DFT results

* hexafluorobutadiene adsorbed on bare Ir(111), coverage 0.98 per nm², intact: r2SCAN+rVV10 (remark: this method missed its lab check) energy of adsorption, negative when adsorption is favorable -3.55 eV
* SiH4 on α-cristobalite SiO2 (101) with 4.9 F per square nanometre, associative (non-dissociative) adsorption at 0.61 nm⁻²: RPBE-D3//r2SCAN+rVV10 (remark: not checked against measurements) energy of adsorption, negative when adsorption is favorable -0.19 eV
* SiMe4 adsorbed on hydroxylated α-Al2O3(0001), with 15.3 bridging OH per nm², coverage 0.73 per nm², intact: RPBE-D3//r2SCAN+rVV10 (remark: not checked against measurements) energy of adsorption, negative when adsorption is favorable -0.50 eV
* SiH3(NiPr2) adsorbed on fluorinated monoclinic HfO2(-111), with 18.3 F per nm², coverage 0.76 per nm², intact: rev-vdW-DF2//r2SCAN+rVV10 (remark: not checked against measurements; the surface is metastable, as it has a lower form; a bond of the surface opens) energy of adsorption, negative when adsorption is favorable -0.75 eV
* AlCl3/Si(111):OH, with each top-layer Si bonded to a single OH, associative (non-dissociative) adsorption at 0.87 nm⁻²: ωB97M-V//r2SCAN+rVV10 (remark: not checked against measurements; an idealized termination; counts from the monomer, though the vapour can be largely dimers) energy of adsorption, negative when adsorption is favorable -1.87 eV
* H2 adsorbed on C6H6-precovered Mo(110) with 2.3 C6H6 per nm², 1.75 nm² of surface per periodic cell: RPBE//rev-vdW-DF2 (remark: the same calculation in rev-vdW-DF2 missed its lab check on clean surfaces) Ead (negative = bound) -0.15 eV
* HBr adsorbed on amorphous Si3N4 with 4.3 NH2 and 4.3 NH per nm², associative (non-dissociative) adsorption at 0.86 nm⁻²: r2SCAN+rVV10 in VASP (remark: not checked against measurements; one small patch, and a learned potential made the glass; the surface is metastable, as it has a lower form; at best metastable, as a reacted form is lower in r2SCAN+rVV10) energy of adsorption, negative when adsorption is favorable -0.34 eV
* CH3C(CH2)CH3/Ru(0001) adsorption system: optB88-vdW//rev-vdW-DF2 (remark: the same calculation in rev-vdW-DF2 missed its lab check) Ead (negative = bound) -1.35 eV, E_form using CH4 gas and H2 gas as references 1.92 eV
* XeF2 adsorbed on H-terminated 4H-SiC(0001), with one H on each top Si atom, associative (non-dissociative) adsorption at 1.02 nm⁻²: ωB97M-V//r2SCAN+rVV10 (remark: not checked against measurements; at best metastable, as a reacted form is lower in r2SCAN+rVV10) energy of adsorption, negative when adsorption is favorable -0.23 eV